- adsorbate-free Rh(111), surface Rh atom (bonded to 9 Rh, and to W of the adsorbate; level with the adsorbate-free surface's top heavy atom) beside reacted WCl6 (split into Cl5W (on Rh) and Cl (on Rh)), coverage 1.01 per nm²: r2SCAN+rVV10 (remark: other products may be lower) shortest Rh–Rh bond length 2.63 Å, longest Rh–Rh bond 2.75 Å, interatomic distance of the Rh-W bond (substrate to adsorbate) 2.41 Å
- the gas-phase dissociative electron attachment e⁻ + Si2Me6 → SiMe2(SiMe3) + CH3⁻: B2GP-PLYP-D3(BJ)//ωB97X-D3(BJ) (remark: not checked against measurements) 0 K thermochemical threshold energy 3.70 eV
- rutile SnO2 (space group P42/mnm), interstitial Na, in the lowest form on its migration path: r2SCAN (remark: not checked against measurements) relaxation volume for q = +1, E$_{F}$ at the VBM 8.2 Å³, charge-state +1 relaxation volume, Fermi level pinned to the conduction band edge 16.7 Å³
- Si (space group Fd-3m), in tension along [111], other stresses relaxed: r2SCAN min. phonon freq. (15% tensile strain, small-supercell q-points, excl. Γ acoustic modes, imaginary if < 0) 4.18 THz